DFT results

The point defect Ba_Sr (15-fold site) in Sr3Cu4Al2 (space group C2/m, monoclinic) (sublattice concentration 1/9) was studied in HSE06, where its density of states within about 0.4 eV of the Fermi level equals 0.417 states/eV per atom.